Calculated properties

LuTaO4 (space group P21) by r2SCAN → ΔH_f -3.5 eV/atom